We ran r²SCAN on Pt4Rh4Sb [I4/mmm] and found that its plasma frequency is 5.65 eV, its root-mean-square Fermi velocity is 4.33 ×10⁵ m/s, its ρ_0λ product is 7.07 ×10⁻¹⁶ Ω m², its min. plasma freq. is 5.49 eV, its highest plasma frequency ω_p in any direction is 5.94 eV and its ρλ along the most favorable axis is 6.68 ×10⁻¹⁶ Ω m².